DFT results

Ag3Cu (space group P4/mmm), (110) surface, 8.0 Å film
functional: MS1
remark: doubtful
density of states within about 0.2 eV of the Fermi level: 0.362 states/eV per atom

Ti2Pt, film, in (100) orientation,, thickness ~8 Å, Rh replacing the outermost Pt atoms
functional: HISS
density of states within about 0.2 eV of the Fermi level: 0.502 states/eV per atom